DFT results

1. Mo2AsTe4 (R-3m): r2SCAN+rVV10 total magnetic moment per atom 0.00 μB per atom
2. Li3CrF6 (P21/c): r2SCAN+U (remark: the magnetic order is undecided) total magnetic moment per atom 0.30 μB per atom
3. Ca2ScIn2GaO8 (P2_1/m, monoclinic): HSE06 total magnetic moment per atom 0.00 μB per atom
4. RbBa3O2 (Cmcm, orthorhombic): r2SCAN total magnetic moment per atom 0.00 μB per atom
5. V2Ru4ZnSn (P4/mmm, tetragonal): HSE06 total magnetic moment per atom 0.00 μB per atom
6. ThHfSnO6 (Pna2_1, orthorhombic): r2SCAN total magnetic moment per atom 0.00 μB per atom
7. WOF6 (Cm, monoclinic): r2SCAN+U+rVV10 total magnetic moment per atom 0.00 μB per atom
8. Lu2IBr5 (C2, monoclinic): r2SCAN total magnetic moment per atom 0.00 μB per atom
9. KGaAl2SnP4 (P3m1, trigonal): r2SCAN+rVV10 total magnetic moment per atom 0.00 μB per atom
10. Mo3Re2C4 (R3m, rhombohedral): r2SCAN total magnetic moment per atom 0.00 μB per atom
11. Bi2SeS2 (R-3m, rhombohedral): r2SCAN+rVV10 total magnetic moment per atom 0.00 μB per atom
12. TlYTe4 (P4/nmm): r2SCAN+rVV10 total magnetic moment per atom 0.00 μB per atom
13. RbAgCdTe2 (Pnma, orthorhombic): HSE06+D3 total magnetic moment per atom 0.00 μB per atom
14. MgZnBe4N4 (P-3m1, trigonal): r2SCAN total magnetic moment per atom 0.00 μB per atom
15. BaAcScZrO6 (C2/m, monoclinic): LDA total magnetic moment per atom 0.00 μB per atom
16. Y4NiRh2Pd (R-3m): PBEsol total magnetic moment per atom 0.00 μB per atom